Computed values

formula, symmetry, theory, E_form [eV atom⁻¹], measured
Cu4Ge, Imma, r²SCAN, 0.06, -
AuK3O2, P42/mnm, r²SCAN, -1.15, -
Al3CuCs2F12, R-3m, r²SCAN, -3.42, -
Al4Rh2Zr5, Pbam, r²SCAN, -0.68, -
MnSeO3, P21/c, r2SCAN+U, -1.45, "MnSeO3 (amorphous): formation enthalpy = -165.9 kcal/mol (298 K, solution calorimetry)"
MnY2S4, Cmc21, r²SCAN, -2.00, -
HgKF3, Pm-3m, r²SCAN, -2.12, -
VCrFe14, Cmmm, r²SCAN, -0.01, -